(0001)-oriented β-Si3N4 capped with F and NH at respective areal densities of 6.0 and 6.0 per nm², etch step H(g) → H (on the site's own Si), with the surface's N-Si parted (the first reaction of H• near the Si-N back bond (to *NH) of (*N)2(*NH)SiF), in-plane cell area of 1.50 nm² | r2SCAN+rVV10 (remark: one edge is a state of the slab's back) | slab HOMO energy vs. vacuum before the reaction step -6.26 eV | energy of the lowest unoccupied state of the initial slab, referenced to vacuum -1.67 eV